Simulation summary

## the reaction Ir(cod)(Cp)* + H* → Ir(cod)* + CpH* on Ir(211), cod: 1,5-cyclooctadiene
rev-vdW-DF2 results
remark: the saddle is only one stage's, and another may be higher; the barrier may be far too high, as the path may not begin at the reactant's lowest pose; DFT didn't follow the whole path
r(Ir···C) of the scissile bond in the transition structure: 3.69 angstrom
dTS(C-H), forming bond: 1.11 angstrom
magnitude of the imaginary vibrational wavenumber at the saddle point, slab kept rigid: 36 cm-1
q_ads(TS), net Bader charge: 0.02 e
zero-point vibrational energy correction to the forward reaction barrier: 0.00 eV